Ga₄In₂O₉ in P-3c1, no. 165 was studied in DFT-r2SCAN, where its bulk modulus equals 211 GPa.
Within r²SCAN+U, Ca3Mn2Si4O14 in C2/c is found to have a bulk modulus of 98 GPa.
infinite-layer CuO₂Sr was studied in r²SCAN+U+rVV10, where its bulk modulus equals 127 GPa.
Within r²SCAN+rVV10, MnNb₂S₄ in P-3m1, no. 164 is found to have a bulk modulus of 68 GPa.
AlBi₂In in P2/m, no. 10 was studied in r²SCAN+rVV10, where its bulk modulus equals 30 GPa.
Within r²SCAN+rVV10, FPSi₃ in Cmc2₁, no. 36 is found to have a bulk modulus of 36 GPa.
Within DFT-r2SCAN, Al₂CaF₉K in C222₁, no. 20 is found to have a bulk modulus of 48 GPa.
Within DFT-r2SCAN, Be₂CoMnNi₃Si in P4/nmm, no. 129 is found to have a bulk modulus of 191 GPa.
Within DFT-r2SCAN, GeNiV₆ in Pm-3, no. 200 is found to have a bulk modulus of 200 GPa.
CuFe₂O₄ (copper(II) ferrite) in Imma, no. 74 was studied in r²SCAN+U, where its bulk modulus equals 171 GPa.
Within DFT-r2SCAN, La₂SnSrTe₂ in P-3m1, no. 164 is found to have a bulk modulus of 44 GPa.
Within DFT-r2SCAN, MnO₄Ru₈Ti₃Zr₁₂ in R-3m, no. 166 is found to have a bulk modulus of 193 GPa.